- wurtzite AlN (P63mc), Ga on Al's site next to Zr on Al's site, charge 0, spin 1/2, about Cs symmetry, nucleus: Al with 4 N at 1.87 to 1.92 Å, 3.0 Å from the atom with the most spin: DD-PBE0 on HSE06 geometries (remark: the isotropic part lacks core polarization) ²⁷Al isotropic hyperfine coupling constant 26.1 MHz, ²⁷Al dipolar hyperfine coupling b (A∥ = a_iso + 2b) 0.41 MHz
- alpha-Al2O3 (R-3c), Ru on Al's site, charge 0, spin 1/2, about C3 symmetry, nucleus: Al with 6 O at 1.84 to 2.02 Å, 2.67 Å from the atom with the most spin: r2SCAN on HSE06 geometries (remark: the isotropic part lacks core polarization) ²⁷Al isotropic hyperfine coupling constant 2.29 MHz, ²⁷Al dipolar hyperfine coupling b (A∥ = a_iso + 2b) 0.86 MHz